Computed values

Calculations on hexagonal C2PSbY4 (P-6m2, no. 187) with DFT-HSE06 yield a volume of 20.9 Å³ per atom. Calculations on WZrC2 (P-6) with DFT-HSE06 yield a volume of 12.0 Å³ per atom. Calculations on MgYIr2In2 (P-3m1) with HSE12s (remark: without LO-TO splitting) yield a top optical phonon of 257 cm⁻¹. Calculations on monoclinic Al5As2P3 (C2, no. 5) with r2SCAN+rVV10 (remark: doubtful: it includes the strain energy of another functional's geometry) yield an energy of formation of -0.68 eV per atom. Calculations on hexagonal CrAu2 intermetallic (P6_3/mmc, no. 194) with DFT-HSE06 (remark: not the ground state) yield a density of states within about 0.2 eV of the Fermi level of 0.311 states/eV per atom, a spin polarisation near the Fermi level of 17.49 % and a largest spin moment on one atom of 4.208 μB. With evGW0@r2SCAN, we obtain for orthorhombic potassium sodium chloride K3NaCl4 (Cmmm, no. 65) a computed smallest direct gap of 8.455 eV. With PET-OMat-S (machine-learned potential), we obtain for orthorhombic silver lead telluride Ag2PbTe3 (Imm2, no. 44) an energy of formation of -0.10 eV per atom. With DFT-r2SCAN, we obtain for monoclinic rubidium lanthanum iodide Rb3LaI6 (C2/m, no. 12) a mean distance from the I site to its first shell of neighbours of 3.176 Å.